Calculated properties

According to r2SCAN+rVV10, the reaction SiH2Cl* → SiHCl* + H* (decomposition of an adsorbed fragment; the group's H moves to a surface Ge atom that is two bonds from its site, and its Si atom bonds to a surface Ge atom that is two bonds from its site) at the two atoms of one dimer (Ge-SiH2Cl and Ge-Cl) on otherwise clean 2×1-reconstructed Ge(001) under an in-plane strain of −3.0% (2.41 nm² surface cell) (remark: a state with two lone dangling bonds may have a lower, spin-polarized form) has a length of the newly formed H-Ge bond in the product of 1.54 angstrom and a length of the newly formed Si-Ge bond in the product of 2.43 angstrom.